Computed values

| Compound | Case | Method | Remark | Result |
|---|---|---|---|---|
| polar orthorhombic (Pca21) ZrO2 with Sc on 6.25% of the cation sites, compensating vacancies on 1.56% of the O sites and uncompensated vacancies on 1.56% of the O sites | stress-free, one quasi-random Zr30Sc2O62 cell, single domain, axis 1 the long one and 3 along the polarization as counted from fluorite | LDA | not checked against measurements | C11 381 GPa; C22 376 GPa; C33 366 GPa; C23 132 GPa; C13 130 GPa; C12 162 GPa |
| polar orthorhombic (Pca2_1) Hf0.5Zr0.5O2, La on 3.12% of cation sites, Sc on 3.12% of cation sites, compensating O vacancies on 1.56% of O sites | stress-free, one quasi-random Hf15Zr15LaScO63 cell, single domain, axis 1 the long one and 3 along the polarization as counted from fluorite | r²SCAN | not checked against measurements | C11 355 GPa; C22 375 GPa; C33 377 GPa; C23 122 GPa; C13 106 GPa; C12 135 GPa |
| GaN (wurtzite), B content 16.7% of cation sites | (0001) film at -1% biaxial strain, one quasi-random Ga40B8N48 cell, single domain | r²SCAN | not checked against measurements | C11 425 GPa; C12 156 GPa; C13 103 GPa; C33 421 GPa; C44 108 GPa |
| wurtzite Ga0.75Sc0.25N with In on 4.17% of the cation sites | stress-free, one quasi-random Ga34Sc12In2N48 cell, single domain | GGA-PBEsol | not checked against measurements | C11 280 GPa; C12 133 GPa; C13 115 GPa; C33 251 GPa; C44 74 GPa |
| ZrO2 (Pca2₁) doped with Ge at 6.25% of the cation sublattice | (001) film at +1% biaxial strain, one quasi-random Zr30Ge2O64 cell, single domain, axis 1 the long one and 3 along the polarization as counted from fluorite | r²SCAN | not checked against measurements | C11 229 GPa; C22 358 GPa; C33 361 GPa; C23 125 GPa; C13 68 GPa; C12 84 GPa |
| Pca2₁ HfO2 with 6.25% Dy on cation sites, compensated by vacancies on 1.56% of O sites | stress-free, one quasi-random Hf30Dy2O63 cell, single domain, axis 1 the long one and 3 along the polarization as counted from fluorite | HSE06 | not checked against measurements | C11 357 GPa; C22 401 GPa; C33 398 GPa; C23 129 GPa; C13 105 GPa; C12 139 GPa |
| HfO2 (Pca2₁) doped with Ti at 12.5% of the cation sublattice | (111) film at 0% biaxial strain, one quasi-random Hf28Ti4O64 cell, single domain, axis 1 the long one and 3 along the polarization as counted from fluorite | LDA | not checked against measurements | C11 402 GPa; C22 411 GPa; C33 396 GPa; C23 135 GPa; C13 119 GPa; C12 158 GPa |
| zinc- and tin-codoped wurtzite GaN, with 4.17% and 4.17% of cation sites occupied, respectively | stress-free, one quasi-random Ga44Zn2Sn2N48 cell, single domain | GGA-PBEsol | not checked against measurements | C11 333 GPa; C12 126 GPa; C13 93 GPa; C33 368 GPa; C44 87 GPa |
| AlN (wurtzite), In content 16.7% of cation sites | stress-free, one quasi-random Al40In8N48 cell, single domain | HSE06 | not checked against measurements | C11 366 GPa; C12 135 GPa; C13 107 GPa; C33 360 GPa; C44 105 GPa |
| polar orthorhombic (Pca21) ZrO2 with La on 6.25% of the cation sites and compensating vacancies on 1.56% of the O sites | (001) film at -1% biaxial strain, one quasi-random Zr30La2O63 cell, single domain, axis 1 the long one and 3 along the polarization as counted from fluorite | LDA | not checked against measurements | C11 392 GPa; C22 362 GPa; C33 371 GPa; C23 135 GPa; C13 137 GPa; C12 171 GPa |
| polar orthorhombic (Pca21) Hf0.5Zr0.5O2 with Al on 3.12% of the cation sites, Ga on 3.12% of the cation sites and compensating vacancies on 1.56% of the O sites | stress-free, one quasi-random Hf15Zr15AlGaO63 cell, single domain, axis 1 the long one and 3 along the polarization as counted from fluorite | r²SCAN | not checked against measurements | C11 312 GPa; C22 385 GPa; C33 395 GPa; C23 131 GPa; C13 94 GPa; C12 121 GPa |
| wurtzite Al0.75Sc0.25N co-doped with Hf on 4.17% of cation sites and C on 4.17% of anion sites | stress-free, one quasi-random Al34Sc12Hf2C2N46 cell, single domain | LDA | not checked against measurements | C11 319 GPa; C12 161 GPa; C13 137 GPa; C33 206 GPa; C44 105 GPa |
| Pca2₁ HfO2 with La on 6.25% and Ta on 6.25% of the cation sites | (001) film at +2% biaxial strain, one quasi-random Hf28La2Ta2O64 cell, single domain, axis 1 the long one and 3 along the polarization as counted from fluorite | GGA-PBEsol | not checked against measurements | C11 203 GPa; C22 344 GPa; C33 331 GPa; C23 105 GPa; C13 58 GPa; C12 62 GPa |
| Pca2₁ HfO2 with Gd on 3.12% and Ta on 3.12% of the cation sites | stress-free, one quasi-random Hf30GdTaO64 cell, single domain, axis 1 the long one and 3 along the polarization as counted from fluorite | r²SCAN | not checked against measurements | C11 373 GPa; C22 411 GPa; C33 401 GPa; C23 132 GPa; C13 108 GPa; C12 143 GPa |
| Pca2₁ HfO2 with 12.5% Tb on cation sites, compensated by vacancies on 3.12% of O sites | stress-free, one quasi-random Hf28Tb4O62 cell, single domain, axis 1 the long one and 3 along the polarization as counted from fluorite | r²SCAN+rVV10 | not checked against measurements | C11 342 GPa; C22 383 GPa; C33 386 GPa; C23 134 GPa; C13 116 GPa; C12 150 GPa |
| Pca2₁ HfO2 with Ga on 12.5% and Nb on 12.5% of the cation sites | stress-free, one quasi-random Hf24Ga4Nb4O64 cell, single domain, axis 1 the long one and 3 along the polarization as counted from fluorite | LDA | not checked against measurements | C11 325 GPa; C22 375 GPa; C33 389 GPa; C23 132 GPa; C13 97 GPa; C12 120 GPa |
| AlN (wurtzite), In content 25% of cation sites | stress-free, one quasi-random Al36In12N48 cell, single domain | r²SCAN | not checked against measurements | C11 345 GPa; C12 130 GPa; C13 103 GPa; C33 344 GPa; C44 97 GPa |
| Pca2₁ Hf0.5Zr0.5O2 with 6.25% La on cation sites, compensated by vacancies on 1.56% of O sites | (001) film at +2% biaxial strain, one quasi-random Hf15Zr15La2O63 cell, single domain, axis 1 the long one and 3 along the polarization as counted from fluorite | LDA | not checked against measurements | C11 291 GPa; C22 350 GPa; C33 330 GPa; C23 112 GPa; C13 94 GPa; C12 100 GPa |
| Sc-substituted wurtzite ZnO (cation-site fraction 4.17%) with compensating cation vacancies (cation-site fraction 2.08%) | stress-free, one quasi-random Zn45Sc2O48 cell, single domain | GGA-PBEsol | not checked against measurements | C11 188 GPa; C12 115 GPa; C13 97 GPa; C33 157 GPa; C44 35 GPa |
| calcium- and zirconium-codoped wurtzite GaN, with 8.33% and 8.33% of cation sites occupied, respectively | (0001) film at -2% biaxial strain, one quasi-random Ga40Ca4Zr4N48 cell, single domain | r²SCAN+rVV10 | not checked against measurements | C11 318 GPa; C12 155 GPa; C13 118 GPa; C33 335 GPa; C44 70 GPa |
| wurtzite Al0.75Sc0.25N co-doped with Ca on 2.08% of cation sites and O on 2.08% of anion sites | stress-free, one quasi-random Al35Sc12CaN47O cell, single domain | HSE06 | not checked against measurements | C11 322 GPa; C12 146 GPa; C13 129 GPa; C33 239 GPa; C44 103 GPa |
| Pca2₁ ZrO2 with Ba on 3.12% and Ta on 6.25% of the cation sites | stress-free, one quasi-random Zr29Ta2BaO64 cell, single domain, axis 1 the long one and 3 along the polarization as counted from fluorite | HSE06 | not checked against measurements | C11 308 GPa; C22 378 GPa; C33 364 GPa; C23 126 GPa; C13 87 GPa; C12 121 GPa |
| hexagonal wurtzite GaN containing scandium on 33.3% of cation sites, arranged as whole columns along [0001] | stress-free, Ga32Sc16N48 cell, single domain | r²SCAN+rVV10 | not checked against measurements | C11 289 GPa; C12 142 GPa; C13 123 GPa; C33 252 GPa; C44 77 GPa |
| wurtzite AlN with Mg on 12.5% of the cation sites and compensating vacancies on 4.17% of the N sites | stress-free, one quasi-random Al42Mg6N46 cell, single domain | HSE06 | not checked against measurements | C11 337 GPa; C12 128 GPa; C13 104 GPa; C33 298 GPa; C44 102 GPa |
| o-ZrO2 (Pca2₁, polar) with 3.12% of O sites vacant and uncompensated | (111) film at -2% biaxial strain, Zr32O62 cell, single domain, axis 1 the long one and 3 along the polarization as counted from fluorite | r²SCAN | not checked against measurements | C11 402 GPa; C22 383 GPa; C33 336 GPa; C23 123 GPa; C13 124 GPa; C12 171 GPa |
| wurtzite ZnO with Mg on 16.7% of the cation sites | (0001) film at -3% biaxial strain, one quasi-random Zn40Mg8O48 cell, single domain | r²SCAN | not checked against measurements | C11 216 GPa; C12 136 GPa; C13 121 GPa; C33 275 GPa; C44 32 GPa |
| HfO2 (Pca2₁) doped with Ce at 6.25% of the cation sublattice | (001) film at -3% biaxial strain, one quasi-random Hf30Ce2O64 cell, single domain, axis 1 the long one and 3 along the polarization as counted from fluorite | LDA | not checked against measurements | C11 493 GPa; C22 416 GPa; C33 451 GPa; C23 175 GPa; C13 173 GPa; C12 234 GPa |
| Pca2₁ ZrO2 with 12.5% La on cation sites, compensated by vacancies on 3.12% of O sites | (001) film at +2% biaxial strain, one quasi-random Zr28La4O62 cell, single domain, axis 1 the long one and 3 along the polarization as counted from fluorite | r²SCAN+rVV10 | not checked against measurements; the polar phase is strongly distorted | C11 204 GPa; C22 325 GPa; C33 322 GPa; C23 115 GPa; C13 65 GPa; C12 58 GPa |
| Pca2₁ Hf0.25Zr0.75O2 with 3.12% Ca on cation sites, compensated by vacancies on 1.56% of O sites | stress-free, one quasi-random Zr24Hf7CaO63 cell, single domain, axis 1 the long one and 3 along the polarization as counted from fluorite | r²SCAN | not checked against measurements | C11 349 GPa; C22 379 GPa; C33 379 GPa; C23 126 GPa; C13 106 GPa; C12 136 GPa |
| wurtzite-phase ZnO with an uncompensated oxygen vacancy concentration of 6.25% of O sites | stress-free, Zn48O45 cell, single domain | HSE06 | not checked against measurements | C11 194 GPa; C12 102 GPa; C13 86 GPa; C33 195 GPa; C44 43 GPa |
| wurtzite Al0.75Sc0.25N with Si on 6.25% of the cation sites and compensating vacancies on 2.08% of the cation sites | (0001) film at -1% biaxial strain, one quasi-random Al32Sc12Si3N48 cell, single domain | LDA | not checked against measurements | C11 328 GPa; C12 159 GPa; C13 126 GPa; C33 248 GPa; C44 91 GPa |
| polar orthorhombic (Pca21) HfO2 with Te on 3.12% of the cation sites | stress-free, one quasi-random Hf31TeO64 cell, single domain, axis 1 the long one and 3 along the polarization as counted from fluorite | GGA-PBEsol | not checked against measurements | C11 384 GPa; C22 390 GPa; C33 381 GPa; C23 130 GPa; C13 118 GPa; C12 152 GPa |